Calculated properties

ordered Ba0.5Sr0.5InAs in No. 6 | PBEsol | hole effective mass m_h* harmonically averaged over directions: 0.233 mₑ
Mg2HfSnO6 in Fm-3m, at 4.5 GPa | GLLB-SC (remark: doubtful) | hole effective mass m_h* harmonically averaged over directions: 2.184 mₑ